[LDA] Co₂Cu (space group I4/mmm): density of states within about 0.2 eV of the Fermi level = 1.401 states/eV per atom, mean Fermi velocity = 2.383 10⁵ m/s, spin polarisation near the Fermi level = -77.28 %, largest spin moment on one atom = 1.594 μB
[r2SCAN] Au₃Bi₄Cu (space group P2/m): density of states within about 0.2 eV of the Fermi level = 0.391 states/eV per atom